Calculated properties

| Formula | Symmetry | System | Theory | DOS near E$_{F}$ (about ±0.4 eV) [states/eV per atom] |
|---|---|---|---|---|
| ZrOsAs | P31m, trigonal | neutral C$_{i}$ center, calculated in a cell of 27 atoms | BLYP | 0.399 |